DFT results

| Compound | Symmetry | Functional | Remark | Energy of mixing from Cr4AgZnTe8 and Cr4AgZnSe8 in the F-43m structure [meV/atom] |
|---|---|---|---|---|
| AgCr4Se4Te4Zn | Imm2, orthorhombic | r²SCAN+rVV10 | doubtful: it includes the strain energy of another functional's geometry | 19.33 |